Calculated properties

With HSE06 ΔSCF on r2SCAN+rVV10 geometries, we obtain for an N atom (bonded to 2 C and Si, and to Si of the surface) of intact adsorbed SiMe2(NMe2)2 on dried amorphous SiO2, with strained, exposed Si and 1.4 free OH per nm² (coverage 0.69 per nm²) (remark: not checked against measurements; one small patch, and a learned potential made the glass; the surface is metastable, as it has a lower form) a N 1s BE shift referenced to N attached to 2 C and one Si in BDMADMS vapor of 2.47 eV. Calculations on Cu on Ga's site in zinc-blende GaAs [F-43m] (in its lowest form at each charge) with r²SCAN yield an acceptor ionization energy (-/0) of 0.13 eV, a dε(0/-1)/dP, referenced to the VBM of 0 meV/GPa and a d(E<sub>C</sub> − E<sub>T</sub>)/dp, 0/-1 level of 111 meV/GPa. In experiments on GaAs (zincblende, F-43m), the defect level above the valence band is 0.19 eV (for Cu, acceptor). Calculations on the aqueous cleavage of the Sn-O bond of Sn(OH)3-OGa(OH)2(H2O) (a cluster model of an oxide of In, Ga, Zn or Sn, such as IGZO or ITO) by oxalic acid (3 extra explicit H2O, [etchant] = 1 M, incoming ligand coordinates to the metal first) with PBE0-D3(BJ)/SMD//B3LYP-D4 (remark: this method missed its lab check; the metal has fewer neighbors than in many solids, so may react far more easily than its film; the metal may hold too few waters; ωB97M-V's barriers on metals are below measured ones; forms with a further bridge, which can be much lower, were left out) yield a Gibbs energy of activation at 25 °C taken as the largest increase from the reactants or any preceding minimum of 47.1 kJ mol⁻¹ and a log10 of the Eyring rate constant per bond (s⁻¹) at 25 °C and 1 M etchant of 4.5. Calculations on an isolated neutral Co–Bi atom pair (zero of energy at infinitely separated atoms, lowest electronic state obtained) with scalar-relativistic ωB97M-V (remark: not checked against measurements; lacks spin-orbit coupling, which matters here) yield an interaction energy at a separation of 1.6 Å of 13.74 eV, an interaction energy at a separation of 1.8 Å of 4.640 eV, an interaction energy at a separation of 2 Å of 0.832 eV and an interaction energy at a separation of 2.2 Å of -0.660 eV. With GGA-PBEsol, we obtain for m-phase HfO<sub>2</sub> (P21/c), Si dopant at 3.12% of cation sites, non-charge-compensated O vacancies at 1.56% of O sites (zero stress, one Hf<sub>31</sub>SiO<sub>63</sub> special quasirandom structure (SQS)) (remark: not checked against measurements) a total energy difference with respect to the polar Pca2_1 polymorph of -54.8 meV per formula unit. With harmonic transition-state theory on r2SCAN+rVV10//rev-vdW-DF2, we obtain for the reaction Ru(cymene)(chd)* + O* → Ru(chd)* + cyclo[C(CH(CH3)2)CHCHC(CH3)(O)CHCH]* on Ru(10-15) (chd: 1,3-cyclohexadiene, cymene: p-cymene) (remark: the same calculation in rev-vdW-DF2 missed its lab check on barriers; the barrier may be far too high, as the path may not begin at the reactant's lowest pose) a log10 of the forward rate constant in s⁻¹ at 200 °C, per site at unit coverages of -19.7, a log10 of the forward rate constant in s⁻¹ at 300 °C, per site at unit coverages of -14.1, a log10 of the forward rate constant in s⁻¹ at 400 °C, per site at unit coverages of -10.1 and a log₁₀(k_−1/s⁻¹), reverse step, per site with θ = 1 for each reacting adsorbate, T = 300 °C of -7.0. With r2SCAN+rVV10 + harmonic transition-state theory on rescaled rev-vdW-DF2 geometries and vibrations, we obtain for H ingress at the Si-terminated (112) face of WSi<sub>2</sub> (tetragonal) (H at 1.2 at./nm², from its strongest binding site up to 2.15 Å under the surface to its strongest 2.15 to 4.3 Å under it, uncorrected for tunneling) (remark: not checked against measurements) a log₁₀ rate constant (s⁻¹) at 200 °C of 8.9, a log₁₀ rate constant (s⁻¹) at 300 °C of 9.6 and a log₁₀ rate constant (s⁻¹) at 400 °C of 10.1. With rev-vdW-DF2, we obtain for the reaction MoH2Cp2* → MoH2(cyclo[CCHCHCHCH])(Cp)* + H* on Si-terminated tetragonal MoSi2(112) (remark: the surface itself rearranges; the barrier may be too low, as DFT didn't follow the whole path; a much lower path may exist) a TS C···H distance (bond cleavage) of 1.58 Å, a ν‡ (magnitude of the imaginary frequency, fixed slab) of 568 cm⁻¹, a total net Bader charge of the adsorbed species in the TS geometry of -0.70 e and a zero-point energy correction to the forward activation energy of -0.18 eV. With rev-vdW-DF2//r2SCAN+rVV10, we obtain for EtOH adsorbed on amorphous HfO2 with 6.7 F per nm² (coverage 0.84 × 10¹⁴ cm⁻², molecular state) (remark: not checked against measurements; one small patch, and a learned potential made the glass; the surface is metastable, as it has a lower form; a bond of the surface opens) a binding energy to the surface (negative if bound) of -1.41 eV. With rev-vdW-DF2, we obtain for the band of the antisymmetric C-H stretch of CH2 bonded to C and N (2 modes per cell) at the reacting site after the step Ge-H* + Hf(NEtMe)4 → Ge-Hf(NEtMe)3* + HNEtMe on hydrogen-terminated germanium (100)-(2×1) with one hydrogen atom at each end of every dimer (simulation cell of 1.3 nm²) (remark: the product may have lower forms) an average bond length for the stretching mode of 1.112 Å. Calculations on the reaction SiHFClI(g) + e⁻ → SiFClI(g) + H⁻(g) with CCSD(T)//ωB97X-D3(BJ) (remark: not checked against measurements) yield a thermodynamic threshold (T = 0 K) of 3.17 eV. Calculations on the gas-phase dissociation SiMe3(dmae)⁺ → SiMe2(dmae) + CH3⁺ (dmae: 2-dimethylaminoethoxo) with ωB97M-V//ωB97X-D3(BJ) (remark: not checked against measurements) yield a ΔE of dissociation at 0 K of 6.40 eV. With r2SCAN+rVV10, we obtain for the band of the Si-N stretch of NH2 bonded to Si (mixed with the motion of the slab's own bonds; 3 modes per cell) at the reacting site before the step N-H* + Hf(OMe)4 → N-Hf(OMe)3* + MeOH on NH<sub>2</sub>/NH-terminated β-Si<sub>3</sub>N<sub>4</sub>(0001) (6.0 NH<sub>2</sub> nm⁻², 6.0 NH nm⁻²) (simulation cell of 1.5 nm²) (remark: such values missed their lab check in r2SCAN+rVV10) a harmonic vibrational frequency of the band's lowest mode of 825 cm⁻¹, a harmonic wave number of the uppermost mode in the band of 842 cm⁻¹, an ω<sub>harm</sub> for an E-field along the surface normal of 842 cm⁻¹ and a harmonic frequency for in-plane polarization of 833 cm⁻¹. With TASK, we obtain for an O vacancy with added N near the interface of amorphous HfO2 on amorphous InGaZn4O7 (1.8 Å into the amorphous InGaZn4O7 from interface 1) (remark: one site in one model; the glass itself may hold the carrier; includes a wider rearrangement of the stack; the same calculation in HSE06 missed its lab check) a thermodynamic charge-state transition energy (+4/+3) measured from the valence band top of amorphous InGaZn<sub>4</sub>O<sub>7</sub> of 0.71 eV. Calculations on the gas-phase dissociative ionization e⁻ + SiEt(NMe2)3 → SiEt(NMe2)2⁺ + NMe2 + 2 e⁻ with r2SCAN-D4//ωB97X-D3(BJ) (remark: not checked against measurements) yield a thermodynamic threshold (T = 0 K) of 8.96 eV. With B2GP-PLYP-D3(BJ)//ωB97X-D3(BJ), we obtain for the gas-phase ion-pair formation e⁻ + PH2(OtBu) → PH2⁻ + OtBu⁺ (rearranged) + e⁻ (remark: not checked against measurements) a thermodynamic threshold (T = 0 K) of 8.06 eV.